Calculated properties

According to ωB97M-V//ωB97X-D3(BJ), the reaction PtBr⁺(g) → Pt(g) + Br⁺(g) (remark: not checked against measurements; includes a large, rough spin-orbit shift; a ground state's spin is unsure) has an energy change on dissociation at 0 K of 5.27 eV. According to ωB97M-V//ωB97X-D3(BJ), the gas-phase dissociation ZrF2(NMe2)⁺ → ZrF(NMe2)⁺ + F (remark: not checked against measurements) has an energy change on dissociation at 0 K of 6.40 eV. At the ωB97M-V//ωB97X-D3(BJ) level, CCl2BrI⁺ → Br⁺ + CCl2I in the gas phase (remark: not checked against measurements; the ion is at best metastable) shows an energy change on dissociation at 0 K of 4.30 eV. According to ωB97M-V//ωB97X-D3(BJ), gas-phase PH3 elimination from CoCl2(PH3)⁻ yielding CoCl2⁻ (remark: not checked against measurements) has an energy change on dissociation at 0 K of 0.22 eV. According to ωB97M-V//ωB97X-D3(BJ), the breakup of free RuH(CO)⁺ into the CO⁺ fragment ion and its neutral partner RuH (remark: not checked against measurements) has an energy change on dissociation at 0 K of 8.30 eV. According to ωB97M-V//ωB97X-D3(BJ), the gas-phase dissociation GeCl2(OH)2⁻ → GeCl(OH)2 + Cl⁻ (remark: not checked against measurements) has an energy change on dissociation at 0 K of 1.75 eV. At the ωB97M-V//ωB97X-D3(BJ) level, the gas-phase dissociation GaMe2(acac)⁺ → GaMe2⁺ + acac (acac: acetylacetonato) (remark: not checked against measurements) shows an energy change on dissociation at 0 K of 2.36 eV. At the ωB97M-V//ωB97X-D3(BJ) level, the gas-phase dissociation MgH(OMe)⁻ → MgH + OCH3⁻ (remark: not checked against measurements) shows an energy change on dissociation at 0 K of 2.76 eV. According to ωB97M-V//ωB97X-D3(BJ), the dissociation of gas-phase BH2(CF3)⁺ into BH(CF3)⁺ and H (remark: not checked against measurements) has an energy change on dissociation at 0 K of 1.80 eV. At the ωB97M-V//ωB97X-D3(BJ) level, the gas-phase dissociation TiCl3(NMe2)⁻ → TiCl2(NMe2) + Cl⁻ (remark: not checked against measurements) shows an energy change on dissociation at 0 K of 2.68 eV. At the ωB97M-V//ωB97X-D3(BJ) level, the gas-phase dissociation AlMe2(hfac)⁻ → AlMe(hfac) + CH3⁻ (hfac: hexafluoroacetylacetonato) (remark: not checked against measurements) shows an energy change on dissociation at 0 K of 4.86 eV. According to ωB97M-V//ωB97X-D3(BJ), the gas-phase dissociation SeO3⁺ → SeO2⁺ + O (remark: not checked against measurements) has an energy change on dissociation at 0 K of 1.01 eV. According to ωB97M-V//ωB97X-D3(BJ), the gas-phase dissociation Hhfac⁻ → CF3C(OH)CC(O)CF3⁻ + H (parent molecule: hexafluoroacetylacetone (enol)) (remark: not checked against measurements) has an energy change on dissociation at 0 K of 3.40 eV. According to ωB97M-V//ωB97X-D3(BJ), the breakup of free CH2NH2⁺ into the CH2⁺ fragment ion and its neutral partner NH2 (parent molecule: aminomethyl radical) (remark: not checked against measurements) has an energy change on dissociation at 0 K of 8.44 eV. According to ωB97M-V//ωB97X-D3(BJ), cleavage of free SiCl2(OH)2⁺ into SiCl2(OH) and OH with the charge remaining on SiCl2(OH) (remark: not checked against measurements) has an energy change on dissociation at 0 K of 2.09 eV. At the ωB97M-V//ωB97X-D3(BJ) level, the gas-phase dissociation InMe(nPr)⁺ → InMe⁺ + nPr (remark: not checked against measurements) shows an energy change on dissociation at 0 K of 2.68 eV.